{"formula": "MnAu2Zn6", "sg": "C2/m, No. 12", "xc": "r2SCAN", "volume [Å³ per atom]": 15}
{"formula": "NiCr2Se4", "sg": "C2/m", "xc": "r2SCAN shifted to the HSE06 gap", "refractive index nearly perpendicular to (100) at a wavelength of 589 nm": 2.80, "refractive index along the b axis at 589 nm": 3.73, "n (λ = 589 nm, E at 9° to c)": 3.92}
{"formula": "Ba3Zr2S7", "sg": "I4/mmm", "xc": "r2SCAN+rVV10", "hull distance [meV/atom]": 7, "E_coh [eV/atom]": 5.55, "D_calc [g/cm³]": 4.26}
{"formula": "W8Ru", "sg": "I4/mmm, No. 139", "xc": "r2SCAN", "elastic shear modulus [GPa]": 143, "modulus of elasticity in tension [GPa]": 374, "Poisson's ratio": 0.30, "D_calc [g/cm³]": 18.5, "K [GPa]": 317, "universal elastic anisotropy index": 0.01}
{"formula": "Cu3Mo2O8(OH)2", "sg": "P-1, No. 2", "xc": "r2SCAN", "effective mass of electrons [m_e]": 6.90}
{"formula": "Y5Ru4Sn", "sg": "P4/mmm, No. 123", "case": "99Ru nuclear gamma resonance (NGR) spectrum", "xc": "r2SCAN", "average Mössbauer isomer shift (IS) referenced to ruthenium metal [mm/s]": -0.18}
{"formula": "Cd2CoNpO6", "sg": "P21/c", "xc": "r2SCAN+U", "magnitude of the spin contribution to the cobalt magnetic moment in the presence of SOC [Bohr magnetons]": 2.57, "magnitude of the spin contribution to the neptunium magnetic moment in the presence of SOC [Bohr magnetons]": 1.05, "total m_s (with SOC) [μB per formula unit]": 3.94}
{"formula": "TiPt8", "sg": "I4/mmm, No. 139", "xc": "r2SCAN", "imaginary part of the interband dielectric function at 3 eV": 17, "imaginary part of the interband dielectric function at 5 eV": 5.4}
{"formula": "LaCr2Al20", "sg": "Fd-3m, No. 227", "xc": "r2SCAN", "lanthanum 5d occupation number per atom": 2.8, "lanthanum 5d band centre (filled states only, Fermi level at zero) [eV]": -3.08, "lanthanum 4f occupation number per atom": 0.3, "lanthanum 4f band centre (filled states only, Fermi level at zero) [eV]": -1.02, "chromium 3d occupation number per atom": 5.6, "chromium 3d band centre (filled states only, Fermi level at zero) [eV]": -2.24}
{"formula": "Ag2AuZn2", "sg": "C2/m, No. 12", "xc": "r2SCAN", "unscreened plasma frequency [eV]": 7.60, "rms band velocity at the Fermi level [×10⁵ m/s]": 12.2, "bulk resistivity × electron mean free path [×10⁻¹⁶ Ω m²]": 10.8, "smallest principal plasma frequency [eV]": 6.71, "largest intraband plasma frequency [eV]": 8.03, "ρ_0λ along the best axis [×10⁻¹⁶ Ω m²]": 9.73}
{"formula": "RbKPb2As2", "sg": "P3m1", "xc": "r2SCAN+rVV10 shifted to the HSE06 gap", "theoretical offset of the absorption onset above the band gap [eV]": 0.20, "direct absorption onset at α = 10 μm⁻¹ [eV]": 1.68, "direct contribution to the absorption coefficient at 589 nm [per μm]": 22, "ideal PCE at 0.5 μm absorber thickness (direct transitions only) [%]": 17.8}
{"formula": "Sc6O5N", "sg": "C2/m, No. 12", "xc": "r2SCAN", "N-site V_zz [×10²¹ V/m²]": 0.06, "asymmetry parameter of the electric field gradient at N": 0.27, "modulus of the nitrogen nuclear quadrupole coupling e²Qq/h [MHz]": 0.030, "highest NQR transition frequency for N [MHz]": 0.024}